HSE06+SOC predicts that Cd0.125Mg0.875S0.625Se0.375/InAs0.5625P0.4375 on InP(110) has a hole barrier from the first layer into the second of -1.76 eV, a calculated first layer's gap of 3.33 eV and a calculated second layer's gap of 0.791 eV.
a dielectric-dependent hybrid+SOC predicts that a BiScO3/LaScO3 heterostructure, strained to LaScO3 (001) has a hole barrier from the first layer into the second of 0.878 eV, a calculated first layer's gap of 3.47 eV and a calculated second layer's gap of 6.17 eV.